With r2SCAN, we obtain for As1 Pd2 Se3 [C2/m, no. 12] an interband part of Im ε(ω) at a photon energy of 0.5 eV of 70, an interband part of Im ε(ω) at a photon energy of 0.75 eV of 61, an interband part of Im ε(ω) at a photon energy of 1 eV of 51, an interband part of Im ε(ω) at a photon energy of 1.25 eV of 45, an interband part of Im ε(ω) at a photon energy of 1.5 eV of 38 and an interband part of Im ε(ω) at a photon energy of 2 eV of 26.
With r2SCAN, we obtain for Hf1 Rh1 Y1 [Pnma, no. 62] an interband part of Im ε(ω) at a photon energy of 3 eV of 14 and an interband part of Im ε(ω) at a photon energy of 5 eV of 9.3.
With r2SCAN, we obtain for Ru4 Sn4 Sr3 [I-43m, no. 217] an interband part of Im ε(ω) at a photon energy of 0.5 eV of 68, an interband part of Im ε(ω) at a photon energy of 0.75 eV of 28, an interband part of Im ε(ω) at a photon energy of 1 eV of 28, an interband part of Im ε(ω) at a photon energy of 1.25 eV of 21, an interband part of Im ε(ω) at a photon energy of 1.5 eV of 15 and an interband part of Im ε(ω) at a photon energy of 2 eV of 11.
Calculations on Ge1 I1 La1 [P-3m1, no. 164] with r2SCAN+rVV10 yield an interband part of Im ε(ω) at a photon energy of 3 eV of 7.1 and an interband part of Im ε(ω) at a photon energy of 5 eV of 8.4.
Calculations on Ti3PdO [Pm-3m] with r2SCAN yield an interband part of Im ε(ω) at a photon energy of 3 eV of 15 and an interband part of Im ε(ω) at a photon energy of 5 eV of 7.9.
Calculations on Al1 Mg1 Pd1 [Pnma, no. 62] with r2SCAN yield an interband part of Im ε(ω) at a photon energy of 3 eV of 8.9 and an interband part of Im ε(ω) at a photon energy of 5 eV of 4.6.
With r2SCAN, we obtain for Al1 Cr3 [Pm-3n, no. 223] an interband part of Im ε(ω) at a photon energy of 0.5 eV of 46, an interband part of Im ε(ω) at a photon energy of 0.75 eV of 34, an interband part of Im ε(ω) at a photon energy of 1 eV of 20, an interband part of Im ε(ω) at a photon energy of 1.25 eV of 16, an interband part of Im ε(ω) at a photon energy of 1.5 eV of 19 and an interband part of Im ε(ω) at a photon energy of 2 eV of 19.
Calculations on LaAg2GeSi [I4mm] with r2SCAN yield an interband part of Im ε(ω) at a photon energy of 0.5 eV of 5.0, an interband part of Im ε(ω) at a photon energy of 0.75 eV of 34, an interband part of Im ε(ω) at a photon energy of 1 eV of 35, an interband part of Im ε(ω) at a photon energy of 1.25 eV of 23, an interband part of Im ε(ω) at a photon energy of 1.5 eV of 16 and an interband part of Im ε(ω) at a photon energy of 2 eV of 14.
With r2SCAN+rVV10, we obtain for Ag1 Cd2 Ga1 S2 Se2 [Pm, no. 6] an interband part of Im ε(ω) at a photon energy of 3 eV of 3.1 and an interband part of Im ε(ω) at a photon energy of 5 eV of 7.6.
With r2SCAN, we obtain for La2Ni3AgGe4 [P-4m2] an interband part of Im ε(ω) at a photon energy of 3 eV of 11 and an interband part of Im ε(ω) at a photon energy of 5 eV of 9.2.
Calculations on Ag2 O7 Te2 [Imma, no. 74] with r2SCAN yield an interband part of Im ε(ω) at a photon energy of 0.5 eV of 6.7, an interband part of Im ε(ω) at a photon energy of 0.75 eV of 4.3, an interband part of Im ε(ω) at a photon energy of 1 eV of 3.3, an interband part of Im ε(ω) at a photon energy of 1.25 eV of 2.6, an interband part of Im ε(ω) at a photon energy of 1.5 eV of 1.9 and an interband part of Im ε(ω) at a photon energy of 2 eV of 1.4.
Calculations on Pt5GaAl2 [Pbam] with r2SCAN yield an interband part of Im ε(ω) at a photon energy of 0.5 eV of 24, an interband part of Im ε(ω) at a photon energy of 0.75 eV of 23, an interband part of Im ε(ω) at a photon energy of 1 eV of 29, an interband part of Im ε(ω) at a photon energy of 1.25 eV of 35, an interband part of Im ε(ω) at a photon energy of 1.5 eV of 37 and an interband part of Im ε(ω) at a photon energy of 2 eV of 28.
With r2SCAN, we obtain for Ag1 Ga1 In2 [Amm2, no. 38] an interband part of Im ε(ω) at a photon energy of 3 eV of 7.7 and an interband part of Im ε(ω) at a photon energy of 5 eV of 2.1.
Calculations on In1 Ru2 Sc1 [Fm-3m, no. 225] with r2SCAN yield an interband part of Im ε(ω) at a photon energy of 0.5 eV of 113, an interband part of Im ε(ω) at a photon energy of 0.75 eV of 47, an interband part of Im ε(ω) at a photon energy of 1 eV of 34, an interband part of Im ε(ω) at a photon energy of 1.25 eV of 18, an interband part of Im ε(ω) at a photon energy of 1.5 eV of 8.4 and an interband part of Im ε(ω) at a photon energy of 2 eV of 11.
With r2SCAN, we obtain for Ba1 Ge2 Pd1 Pt1 [I-4m2, no. 119] an interband part of Im ε(ω) at a photon energy of 0.5 eV of 34, an interband part of Im ε(ω) at a photon energy of 0.75 eV of 16, an interband part of Im ε(ω) at a photon energy of 1 eV of 10, an interband part of Im ε(ω) at a photon energy of 1.25 eV of 12, an interband part of Im ε(ω) at a photon energy of 1.5 eV of 22 and an interband part of Im ε(ω) at a photon energy of 2 eV of 16.
With r2SCAN, we obtain for Sc3 Zn4 Zr1 [P4/mmm, no. 123] an interband part of Im ε(ω) at a photon energy of 3 eV of 14 and an interband part of Im ε(ω) at a photon energy of 5 eV of 5.8.